Simulation summary

1. (100)-oriented orthorhombic ordered In0.8Ga0.2Sb surface in Imm2, 6.8 Å film: WC EA 4.38 eV
2. 1T-SnSe2, two-dimensional crystal, 4 layers: PBE+D3(BJ) EA 5.29 eV [observed: SnSe2 (P-3m1): electron affinity = 5.18 eV (n-type)]
3. (010)-oriented monoclinic Ga2S2Se surface in Cc, 9.8 Å film: HSE06@PBE EA 4.15 eV
4. (100)-oriented beta-Li2SO4 surface in P2_1/c, 8.1 Å film: SCAN EA 0.88 eV
5. GaAs, (110) surface slab, about 10 Å thick: HSE06@PBE EA 3.88 eV
6. gamma-SnF2 in P41212, (001) surface, 12.4 Å film: rSCAN EA 2.22 eV
7. (100)-oriented tetragonal KLaTiO4 surface in P4/nmm, 5.7 Å film: DFT-LDA EA 2.28 eV
8. (11-20)-oriented hexagonal ordered Na0.75Li0.25S surface in P-6m2, 6.5 Å film: DFT-LDA EA 3.11 eV
9. monoclinic PbGeBr2I2 in P2/m, two-dimensional crystal, 1 layer: HSE03 EA 4.13 eV
10. (001)-oriented K2NiF4-type Sr2MnO4 surface, 18.8 Å film: r2SCAN meta-GGA (remark: not the ground state) EA 3.75 eV
11. triclinic SnSeS in P1, two-dimensional crystal, 1 layer: PBE+D3(BJ) (remark: doubtful) EA 5.22 eV
12. tetragonal SnO, two-dimensional crystal, 1 layer: vdW-DF-C09 EA 2.26 eV [observed: SnO (P4/nmm): electron affinity = 3.8 eV (printed film about 4 nm thick, UPS)]
13. (001)-oriented scheelite-type CaZnF4 surface, 11.0 Å film: r2SCAN meta-GGA EA 2.88 eV
14. Ge2Bi2Se5 in P-3m1, sheet, 1 layer: DFT-LDA EA 5.10 eV
15. (010)-oriented orthorhombic Si2N2O surface in Cmc2_1, 11.0 Å film: PBE+D3(BJ) EA 3.42 eV
16. (10-10)-oriented hexagonal ordered ZnS0.5Se0.5 surface in P6_3mc, 3.4 Å film: HSEsol EA 3.18 eV
17. (0001)-oriented hexagonal KMo3S3 surface in P6_3/m, 8.8 Å film: DFT-LDA EA 4.50 eV
18. (0001)-oriented hexagonal LaCl3 surface in P6_3/m, 6.6 Å film: HSE06@PBE EA 1.37 eV
19. beta-Ge3N4 in P63/m, (0001) surface, 4.6 Å film: HSE06@PBE EA 5.36 eV
20. (001)-oriented monoclinic MgGeO3 surface in C2/m, 11.9 Å film: r2SCAN meta-GGA EA 4.37 eV
21. (010)-oriented orthorhombic Ta2O5 surface in Cmmm, 12.9 Å film: DFT-LDA EA 5.06 eV [observed: Ta2O5 (phase not stated): electron affinity = 3.3 eV]
22. (11-20)-oriented rhombohedral NaBiF4 surface in R-3m, 6.0 Å film: DFT-LDA EA 2.60 eV
23. (10-10)-oriented wurtzite MgTe surface, 12.0 Å film: DFT (PBE) EA 3.40 eV
24. (11-20)-oriented rhombohedral BaSrCuO2Br surface in R3m, 4.1 Å film: DFT (PBE) EA 1.58 eV
25. (0001)-oriented alpha-quartz SiO2 surface, 9.2 Å film: DFT (PBE) EA 4.77 eV [observed: SiO2 (amorphous): electron affinity = 0.9 eV (300 K, approximate)]
26. (100)-oriented monoclinic Pb7S6Se surface in C2/m, 8.6 Å film: DFT (PBEsol) EA 4.02 eV
27. HfO2 in Pca21, (100) surface, 7.8 Å film: DFT (PBE) EA 2.94 eV [observed: HfO2 (phase not stated): electron affinity = 2.7 eV]
28. (11-20)-oriented trigonal Ge3C surface in P3m1, 7.2 Å film: DFT (PBEsol) EA 4.48 eV
29. Al2PAs in R3m, (11-20) surface, 7.9 Å film: DFT (PBE) EA 4.34 eV
30. (11-20)-oriented rhombohedral SrHfCO surface in R3m, 5.2 Å film: DFT (PBE) EA 2.49 eV
31. InGaSe2 in P63mc, sheet, 4 layers: optB86b-vdW (remark: doubtful) EA 4.57 eV
32. AgBiPCl, P-site S in a sheet, under +1% of biaxial strain in its plane, 25% S: LAK (remark: doubtful) EA 3.73 eV